{"compound": "V2Se3SH2", "space_group": "Cm", "method": "PET-OMAD-S+D3(BJ) (machine-learned potential)", "formation energy [eV per atom]": -0.64}
{"compound": "NiErAs", "space_group": "F-43m", "method": "HSEsol", "magnetic moment [μB per atom]": 1.00}
{"compound": "NbTaCr2C4", "space_group": "Imma", "system": "Imma site ordering, fraction of unlike pairs = 62%", "method": "HSE06 hybrid DFT", "remark": "not the ground state; doubtful: it includes the strain energy of another functional's geometry", "formation energy [eV per atom]": -0.24}
{"compound": "CuRu4", "space_group": "Immm", "system": "-1.2% (001) biaxial strain", "method": "r2SCAN meta-GGA", "density of states within about 0.2 eV of the Fermi level [states/eV per atom]": 0.973, "energy relative to the unstrained cell [meV/atom]": 7.148, "mean in-plane stress, positive in tension [GPa]": -7.263}